Ba<sub>3</sub>As<sub>14</sub> (P2<sub>1</sub>/c), (011)-oriented surface, As-terminated, with half a layer of As, Ba, As, As and 2 As beneath
functional: r²SCAN+rVV10
E<sub>surf</sub>: 0.40 J m⁻²